Simulation summary

- initially bare anatase TiO2(101), after replacing 2.6 O per nm² by S, surface unit cell of 1.16 nm²: HSE06//r²SCAN+rVV10 shift of the vacuum level from the unmodified surface, relative to the potential deep in the slab 0.45 eV